Computed values

TiS (space group P-6m2, hexagonal), substitutional Te impurity at the S site, 1 of 27 replaced by DFT-PBEsol => DOS within ~0.4 eV of EF 0.331 states/eV per atom
BaZnIn4 (space group P2_1/m, monoclinic), substitutional Sr impurity at the Ba site, 1 of 4 replaced by DFT-r2SCAN => DOS within ~0.4 eV of EF 0.384 states/eV per atom
Cr2C (space group R-3m, rhombohedral) by DFT (LDA) => DOS within ~0.4 eV of EF 0.851 states/eV per atom
Y3Co2Al9 (space group Immm, orthorhombic) by DFT-HSE06 => DOS within ~0.4 eV of EF 0.271 states/eV per atom
Sc4TeSe (space group Cmcm) by r²SCAN+SOC => DOS within ~0.4 eV of EF 0.795 states/eV per atom
Ca5Bi3 (space group P6_3/mcm, hexagonal), substitutional Ge impurity at the Bi site, 1 of 12 replaced by DFT-PBEsol => DOS within ~0.4 eV of EF 0.317 states/eV per atom
Ti4MnCu (space group P4/mmm, tetragonal), substitutional Zr impurity at the Ti site (13-fold site), 1 of 16 replaced by DFT-r2SCAN => DOS within ~0.4 eV of EF 1.229 states/eV per atom
CoPdO3 (space group R-3, rhombohedral), neutral Co-on-Pd antisite defect, 40-atom host supercell by DFT-PBEsol => DOS within ~0.4 eV of EF 0.681 states/eV per atom, spin polarization ratio near the Fermi energy -7.84 %, total spin magnetic moment of the cell 2.549 Bohr magnetons, max. atomic spin moment ms 2.217 Bohr magnetons
TiRhPdGa (space group I-4m2, tetragonal), substitutional Pb impurity at the Ga site, 1 of 8 replaced by r²SCAN+SOC => DOS within ~0.4 eV of EF 0.556 states/eV per atom
MnPd14Ag (space group P4/mmm, tetragonal) by DFT-r2SCAN => DOS within ~0.4 eV of EF 1.149 states/eV per atom, spin polarization ratio near the Fermi energy -19.77 %, max. atomic spin moment ms 4.303 Bohr magnetons
Y8Si3Te3Se (space group R-3m) by DFT (LDA) => DOS within ~0.4 eV of EF 0.423 states/eV per atom
Hf5Se9Te (space group P3m1, trigonal), substitutional Sb impurity at the Se site (site 1 of 9), 1 of 27 replaced by r²SCAN+D3(BJ) => DOS within ~0.4 eV of EF 0.174 states/eV per atom